Computed values

- subsurface interstitial C under the N-terminated ε-TaN(10-11) surface, 1.2 C atoms/nm², most stable site 2.15 to 4.3 Å deep: rev-vdW-DF2 (remark: metastable, as a structure with a displaced host atom lies lower) Δr_max (host atoms) 0.27 angstrom, strain energy in the host matrix 0.93 eV
- saddle point for O migration into the Ru(101̄1) surface, 1.5 O atoms per nm², between the lowest-energy surface and subsurface (depth ≤ 2.15 Å) sites: rev-vdW-DF2 Δr_max (host atoms) 0.80 angstrom, strain energy in the host matrix 2.17 eV
- saddle point for H migration into the W(100) surface, 1.2 hydrogen atoms nm⁻², on the path linking the energetically preferred shallow (≤ 2.15 Å) and deeper (2.15–4.3 Å) subsurface positions: rev-vdW-DF2 Δr_max (host atoms) 0.16 angstrom, strain energy in the host matrix 0.34 eV